PBEsol+DMFT predicts that WRh₄ (#87) has a long-time d-shell moment in the paramagnet (maximum over sites) of 0.108 μB, a largest instantaneous d-shell moment m_inst of 1.287 μB and a ratio of the quasiparticle effective mass to the band mass of 1.151.
PBEsol+DMFT gives MoRhNiAg (#99) a long-time d-shell moment in the paramagnet (maximum over sites) of 0.227 μB, a largest instantaneous d-shell moment m_inst of 1.786 μB and a ratio of the quasiparticle effective mass to the band mass of 1.364.
PBEsol+DMFT gives nickel dioxide (NiO₂) (#225) a long-time d-shell moment in the paramagnet (maximum over sites) of 0.605 μB, a largest instantaneous d-shell moment m_inst of 1.553 μB and a ratio of the quasiparticle effective mass to the band mass of 1.582.
PBEsol+DMFT predicts that Ti₂Co₂Pd₂GaAl (#115) (in the unit cell of Mn₂Co₂Pd₂GaAl) has a long-time d-shell moment in the paramagnet (maximum over sites) of 0.568 μB, a largest instantaneous d-shell moment m_inst of 1.583 μB and a ratio of the quasiparticle effective mass to the band mass of 1.702.
PBEsol+DMFT gives Ni3Se4 (Fd-3m) (+1% biaxial strain in the (001) plane) a long-time d-shell moment in the paramagnet (maximum over sites) of 0.120 μB, a largest instantaneous d-shell moment m_inst of 1.094 μB and a ratio of the quasiparticle effective mass to the band mass of 1.302.
PBEsol+DMFT gives C14H24N2NiO15P4 (C2/c) a long-time d-shell moment in the paramagnet (maximum over sites) of 1.854 μB and a largest instantaneous d-shell moment m_inst of 1.896 μB.
PBEsol+DMFT gives CoNi5S8 (F-43m) (+0.8% uniaxial strain along [110]) a long-time d-shell moment in the paramagnet (maximum over sites) of 0.252 μB, a largest instantaneous d-shell moment m_inst of 1.547 μB and a ratio of the quasiparticle effective mass to the band mass of 1.286.
PBEsol+DMFT gives NbCr2MnO8 (Cm) a long-time d-shell moment in the paramagnet (maximum over sites) of 2.922 μB and a largest instantaneous d-shell moment m_inst of 3.107 μB.